First-principles data

Al(CH3)2ClF adsorbed on Al-terminated D023-ZrAl3(110) by RPBE//rev-vdW-DF2 (remark: the same calculation in rev-vdW-DF2 missed its lab check) -> formation energy referenced to solid Al and gas-phase CH4, HCl, HF and H2 -2.31 eV
dissociation of adsorbed SiHF2 into adsorbed SiHF and F on Rh(100) by harmonic transition-state theory on r2SCAN+rVV10//rev-vdW-DF2 (remark: the same calculation in rev-vdW-DF2 missed its lab check on barriers; only an estimate, as no saddle converged; a reactant or product has no intact minimum; further bonds break past the saddle) -> lg(k_fwd/s⁻¹) at 200 °C 12.3, lg(k_fwd/s⁻¹) at 300 °C 12.3, lg(k_fwd/s⁻¹) at 400 °C 12.2
reaction MoCp2Cl2* → Mo(cyclo[CCHCHCHCH])CpCl2* + H* on Mo(110) precovered with 11.4 H per nm², simulation cell of 1.75 nm² in the surface plane by harmonic transition-state theory on optB88-vdW//rev-vdW-DF2 (remark: the same calculation in rev-vdW-DF2 missed its lab check on clean surfaces' barriers; an adsorbed state may be short-lived; may be too fast, as any rise to the separated fragments isn't counted) -> lg(k_fwd/s⁻¹) at 200 °C 3.2, lg(k_fwd/s⁻¹) at 300 °C 4.9, lg(k_fwd/s⁻¹) at 400 °C 6.1
bare AlN(10-10), recoil ejection of Al from the surface, kick 25° from the outward normal at a random open azimuth to the Al atom, which has 3 Al-N bonds to the surface and lies 0.21 Å below the highest atom, 0.93 nm² cell at 0 K, one trajectory after a recoil of 15.51 eV by r2SCAN molecular dynamics -> ΔPE at 55.62 fs 10.50 eV, ΔPE at 67.84 fs 11.07 eV, ΔPE at 83.01 fs 11.75 eV
bare TiO2-terminated tetragonal SrTiO3(001), etch step PF3(g) → F (on 1 Ti) + PF2 (on 1 O and 1 Ti) (PF3 breaking its P-F bond), lateral cell area of 1.21 nm² by HSE06-D3(BJ)//r2SCAN+rVV10 (remark: not checked against measurements) -> reactant adsorption energy before reaction (negative means binding) -0.64 eV, energy of the product relative to the separated reactants -2.25 eV
reaction Mo((CH3)3CN)2* → Mo(CH3C(CH2)(CH3)N)((CH3)3CN)* + H* on Si-terminated Mo5Si3(110) by r2SCAN+rVV10//rev-vdW-DF2 (remark: this method puts whole depositions too far uphill) -> energy of reaction with all species adsorbed separately -0.75 eV
α-Al2O3 in R-3c, Hf on Al's site next to La on Al's site, charge 0, spin 1/2, about C3 symmetry, nucleus: O with 3 Al at 1.84 to 1.98 Å and 1 Hf at 2.06 Å, 2.06 Å from the atom with the most spin, mean of 3 alike by r2SCAN on HSE06 geometries (remark: in a test radical the isotropic part was over 25% off the all-electron value) -> ¹⁷O hyperfine coupling (A_xx + A_yy + A_zz)/3 -1.64 MHz, ¹⁷O anisotropic hfi parameter (A∥ − a)/2 -2.48 MHz
gaseous LaEt2(OH)⁻, doublet, anion of: diethyl(hydroxo)lanthanum by ωB97X-D3(BJ) -> stockholder (Hirshfeld) charge on La 0.18 e, least positive Hirshfeld charge on one ethyl ligand -0.41 e, most positive Hirshfeld charge on one ethyl ligand -0.39 e, Hirshfeld charge on the OH ligand -0.38 e, Hirshfeld spin density on La 0.91, lowest Hirshfeld spin population on one ethyl ligand 0.02
hydroxyl-covered monoclinic HfO2(-111) with OH densities of 2.3 nm⁻² (terminal) and 2.3 nm⁻² (bridging), N atom (in C8H20N2OTa; bonded to 2 C and Ta) of the adsorbed product of the step O-Ta(NtBu)(NEt2)2* + H2O → O-Ta(NtBu)(NEt2)(OH)* + HNEt2 (earlier: Ta(NtBu)(NEt2)3 binds at O-H and loses NEt2 as HNEt2), surface coverage 0.76 nm⁻² by r2SCAN ΔSCF on r2SCAN+rVV10 geometries (remark: its lab check passed, but had no case like this; the product may have lower forms) -> E_B(N 1s) (adsorbate-free surface E_vac = 0, calibrated to one experimental line) 403.17 eV
a Ge dangling bond (backed by three Ge) near the interface of Al2O3 on Ge(001), 0.7 Å into the Ge from interface 1, the upper (001) face of Ge against Al2O3, total charge 0, reaction: Ge-H + H′2 → Ge-H′ + HH′ by RPBE (remark: one path at one site in one model; an end point may not be fully relaxed; not checked against measurements) -> final-state energy E_FS measured from the neutral passivated site and gas-phase H2 at infinite separation 0.45 eV
amorphous In-Zn mixed oxide with a molar In-to-Zn ratio of 1:1, nearest metal to an H on metal at interstitial H (charge -1) by HSE06 ΔSCF on r2SCAN geometries (remark: not checked against measurements; a learned potential made the glass; without the cell's charged background, about 0.2 eV higher per unit of positive charge; some sites aren't minima in HSE06; some sites include a lasting rearrangement of the glass; most sites probably have a lower form) -> In 3d XPS binding-energy shift from the element's average in the defect-free film (mean over 11 In-occupied sites) -0.17 eV, lowest In 3d chemical shift from the mean indium binding energy in the defect-free film (11 sites where the atom is indium) -0.49 eV, E_b(In 3d, highest of 11 In sites) − E_b(In 3d, defect-free film mean) 0.44 eV, In 3d core-level shift (CLS) from the mean In 3d binding energy of the defect-free film, averaged over the 5 sites with 4 O and 1 H nearest neighbours -0.19 eV, In 3d core-level shift (CLS) from the mean In 3d binding energy of the defect-free film, averaged over the 5 sites with 5 O and 1 H nearest neighbours -0.26 eV
near-interface O vacancy with added NH, for a-Al2O3 on a-SiO2, within non-crystalline Al2O3, 1.2 Å from interface no. 1 by r²SCAN (remark: one site in one model; the glass itself may hold the carrier; the passivant doesn't stay bonded at the defect; the same calculation in HSE06 missed its lab check) -> ε(+2/0) − E_VBM, a-Al2O3 0.37 eV
CoCp2 adsorbed on W(110), with half a layer of O in threefold hollows (2×1), intact molecule, surface coverage 0.88 nm^-2 by r2SCAN+rVV10 (remark: not checked against measurements) -> E_ad (negative values indicate attraction to the surface) -1.33 eV
trigonal N4 Si3 in #159, α-Si3N4-type structure, pulled along [0001], all other stress components zero by r²SCAN -> transverse strain along [1-100] at 15% tensile strain -3.2 %, transverse strain along [1-100] at 17.5% tensile strain -3.7 %, transverse strain along [1-100] at 20% tensile strain -4.2 %, transverse strain along [1-100] at 22.5% tensile strain -4.8 %, transverse strain along [1-100] at 25% tensile strain -5.3 %, transverse strain along [1-100] at 27.5% tensile strain -5.9 %
H2 adsorbed on a MnP-type RhSi(011) slab (axes b < a < c), Si-terminated and precovered with 12.6 Si per nm², simulation cell of 1.58 nm² in the surface plane by rev-vdW-DF2 (remark: the search may have missed a lower arrangement of the layer) -> net atoms-in-molecules (AIM) charge of the adsorbate -0.01 e, ΔWF on adsorption 0.00 eV, largest harmonic frequency of the adsorbed species 4263 cm-1
shorted thin-film capacitor of wurtzite-structured Al0.86Sc0.14N(0001) with Ta-terminated TaN(111) as top and bottom electrodes, 8 cation layers thick, ordered alloy with minority cations in zigzag chains, rock-salt TaN strained to match the film, abrupt interfaces, single domain by PBEsol with a finer k-mesh on r2SCAN+rVV10 geometries (remark: the same calculation in HSE06 missed its lab check; an electrode reconstructed) -> electron barrier Φ_e at the interface with negative bound polarization charge 1.51 eV, E_C − E_F at the interface that the polarisation points towards 1.68 eV, p-type SBH (polarization away from the interface) 1.86 eV, φ_Bp at the interface where P points from the film into the electrode 1.69 eV
glassy Ga2O3, O vacancy holding one H (charge 0; as H on metal; the missing O was bonded to 4 Ga; nearest metals Ga at 1.7 Å, Ga at 2.2 Å, Ga at 2.2 Å, Ga at 2.3 Å and Ga at 3.4 Å) by HSE (remark: not checked against measurements; a learned potential made the glass) -> ΔE vs. the mean of the q+1 and q−1 charge states (state q never stable if ΔE > 0) 0.88 eV
TiSi2O6 with an amorphous structure, one HCl molecule, at one cell's bottleneck, in a ring of 3 Ti, 3 Si and 6 O atoms, centred 2.05 Å from the nearest atom of the undisturbed glass, closest contact H to O 2.16 Å by transition-state theory on r2SCAN+rVV10 (remark: not checked against measurements; a learned potential made the glass; for the intact gas, which may also react with the glass; uncertain by an order of magnitude or more; a real film may be far more permeable) -> decimal logarithm of the permeability P (mol m⁻¹ s⁻¹ Pa⁻¹) of that simulation cell in the dilute-gas limit at 200 °C -32.5, decimal logarithm of the permeability P (mol m⁻¹ s⁻¹ Pa⁻¹) of that simulation cell in the dilute-gas limit at 400 °C -27.4, decimal logarithm of the permeability P (mol m⁻¹ s⁻¹ Pa⁻¹) of that simulation cell in the dilute-gas limit at 900 °C -22.2
amorphous In-Ga mixed oxide with a molar In-to-Ga ratio of 1:1, O atom (bonded to 2 In and 1 Ga; 2.69 Å from the defect) at an O vacancy holding one H (charge -1; as H on metal; the missing O was bonded to 2 In and 1 Ga; nearest metals Ga at 1.9 Å, In at 2.3 Å, In at 2.5 Å, In at 3.6 Å and Ga at 3.7 Å) by r²SCAN (remark: not checked against measurements; a learned potential made the glass; it may ionize in a larger cell; metals trap two of the electrons, and in HSE06 such forms are almost never as stable as charge +1; without the cell's charged background, about 0.2 eV higher per unit of positive charge; with the core hole its sign may differ) -> initial-state oxygen 1s core-electron binding energy minus its mean value in the film without defects 0.00 eV, initial-state ΔBE(O 1s) vs. the same atom without the defect 0.18 eV
H-terminated Si(100)-(2×1) (one H per dimer atom), etch step Br2(g) → Br (on a further Si and a further Si) + Br (on a further Si), with the surface's Si-Si parted (the first reaction of Br2 near the Si-Si back bond of (*Si)2SiBr2; once the site has reacted with 1 HBr), periodic slab with a lateral area of 1.18 nm² by r2SCAN+rVV10 (remark: not checked against measurements) -> E_ads of the reactant (negative if bound) -0.39 eV, energy change on forming the product from the separated reactants -0.61 eV
bixbyite Dy2O3, erbium replacing dysprosium, 8a site, 6-fold coordinated by O, average neighbour distance 2.28 Å, with elemental reservoirs by rev-vdW-DF2 with HSE06 band edges (remark: the guest's 4f shell is frozen; not checked against measurements) -> formation energy ΔE_f with the Fermi level at the center of the bandgap -0.10 eV, preferred defect charge q with the electron chemical potential at mid-gap 0.00 e
MFM capacitor at V = 0 (film: Pca21 Hf0.5Zr0.5O2 (001), both electrodes: RuO2 (100) with O termination), 8 cation planes thick, ordered alloy, rutile RuO2 strained to fit the film, abrupt single-domain model, polarization counted from cubic fluorite, with 1 O removed for each outermost cation at its top interface, polarized away from the top interface by r2SCAN+rVV10 (remark: the same calculation in HSE06 missed its lab check; an electrode reconstructed; sensitive to spin) -> electron barrier Φ_e at the interface with negative bound polarization charge 2.23 eV, E_C − E_F at the interface that the polarisation points towards 1.81 eV, p-type SBH (polarization away from the interface) 2.37 eV, φ_Bp at the interface where P points from the film into the electrode 2.78 eV
Pt atom dissolved interstitially in amorphous Ti35Al15N50, relaxation started from the biggest holes in the network, averaged over sites by r²SCAN (remark: a learned potential made the glass) -> QTAIM charge of Pt at the equilibrium position -1.71 e, volume enclosed by the zero-flux surfaces around Pt at its equilibrium site 28.3 Å^3, atomic magnetic moment of Pt at a local energy minimum 0 μ_B, d_NN of Pt at its relaxed site 2.36 angstrom
Ga atom dissolved interstitially in amorphous ZrO2, q = +1 e, Fermi level in mid-gap, arithmetic mean over the global-minimum sites of the cells by DD-PBE0 on r2SCAN geometries (remark: not checked against measurements; a learned potential made the glass) -> solution energy relative to an isolated Ga atom -2.45 eV